[hybrid DFT (HSE06)] NaErSiO4 (Pnma): density = 5.20 g/cm³, energy above competing phases = -34 meV/atom
[r2SCAN+U] CrSb₂O₆ (C2/c): density = 6.30 g/cm³, energy above competing phases = 8 meV/atom
[DFT (r2SCAN)] Sr8O7(O2) (Immm): density = 4.86 g/cm³, cohesive energy = 5.12 eV/atom
[DFT (r2SCAN)] CsBa7Hf8N16 (Amm2): density = 7.86 g/cm³, energy above competing phases = 47 meV/atom, cohesive energy = 5.93 eV/atom, states at Fermi level = 0.27 per eV per atom
[DFT (r2SCAN)] NaLa₁₀Ru₆Rh₄Si₈O (Amm2), without spin polarization: density = 6.66 g/cm³, cohesive energy = 5.63 eV/atom, states at Fermi level = 0.562 per eV per atom
[DFT (r2SCAN)] KAgCO3 (Ibca): density = 4.00 g/cm³, energy above competing phases = -42 meV/atom, cohesive energy = 4.73 eV/atom; vs experiment: KAgCO3 (phase not stated): density = 3.769 g/cm³
[DFT (r2SCAN)] Rh₄Pd₂Pt (R3m): density = 13.62 g/cm³, energy above competing phases = 20 meV/atom, cohesive energy = 5.09 eV/atom, states at Fermi level = 1.49 per eV per atom
[DFT (r2SCAN)] PbSnF4 (P4/mmm): density = 6.59 g/cm³, energy above competing phases = 83 meV/atom, cohesive energy = 4.01 eV/atom; vs experiment: PbSnF4 (tetragonal, P4/nmm): density = 6.57 g/cm³ (X-ray density)
[DFT (r2SCAN)] Ga2Se3 (P61): density = 4.93 g/cm³, energy above competing phases = -17 meV/atom, cohesive energy = 3.35 eV/atom; vs experiment: Ga2Se3 (phase not stated): cohesive energy = 3.37 eV per atom (heats of formation)
[DFT (r2SCAN)] Ti₄GaN₂ (Cmcm): density = 5.56 g/cm³, energy above competing phases = 31 meV/atom, cohesive energy = 5.83 eV/atom, states at Fermi level = 0.43 per eV per atom
[hybrid DFT (HSE06)] Pb₁₅RhS₃₂ (C2): density = 6.16 g/cm³
[DFT (r2SCAN)] ordered ZrW₀.₇₅Mo₁.₂₅ (P6̄m2): density = 10.51 g/cm³, cohesive energy = 6.34 eV/atom, states at Fermi level = 0.477 per eV per atom